DFT results

crystal  symmetry  case  theory  remark  result
Co  P63/mmc  free-standing 0.79 nm thick (0001) film, 4 atomic layers  r2SCAN on rescaled PBEsol geometries  not checked against measurements  excess energy over the bulk crystal (0 K) 0.358 eV/atom; excess energy per nominal surface area (0 K) 2.16 J/m²
Mo  Im-3m  free-standing 0.86 nm diameter [111] nanowire, 10 atoms per repeat  RPBE on rescaled r2SCAN geometries  not checked against measurements  excess energy over the bulk crystal (0 K) 1.325 eV/atom; excess energy per nominal surface area (0 K) 2.86 J/m²
nickel monoaluminide  #221  freestanding 3 nm thick membrane with (100) surface orientation, made, 21-atomic-layer slab with two Al-terminated surfaces  PBEsol on rescaled r2SCAN geometries  not checked against measurements  excess energy over the bulk crystal (0 K, surplus atoms referred to Al metal) 0.074 eV/atom; excess energy per nominal surface area (0 K, surplus atoms referred to Al metal) 1.52 J/m²
aluminum  #225  freestanding 0.69 nm thick membrane with (111) surface orientation, made, 3-atomic-layer-thick film  PBEsol on rescaled r2SCAN geometries  not checked against measurements  excess energy over the bulk crystal (0 K) 0.272 eV/atom; excess energy per nominal surface area (0 K) 0.94 J/m²
CoSi  P213  free-standing 0.22 nm thick (100) film, 4 atomic layers, both faces Co/Si-terminated and cut 0.87 Å above the next Co/Si layer  RPBE on rescaled r2SCAN geometries  not checked against measurements; the relaxation wasn't fully converged  excess energy over the bulk crystal (0 K) 1.040 eV/atom; excess energy per nominal surface area (0 K) 1.68 J/m²
nickel disilicide  #225  freestanding 0.93 nm thick membrane with (111) surface orientation, made, 9 atomic layers, Si termination top and bottom, bulk-truncated d_12(Si–Ni) = 0.78 Å  PBEsol on rescaled r2SCAN geometries  not checked against measurements  excess energy over the bulk crystal (0 K) 0.212 eV/atom; excess energy per nominal surface area (0 K) 1.21 J/m²